First-principles data

With HSE06, we obtain for orthorhombic AlAs3Ga3P (space group Pmm2) (-1.5% uniaxial strain along [010]) a calculated Eg of 1.84 eV.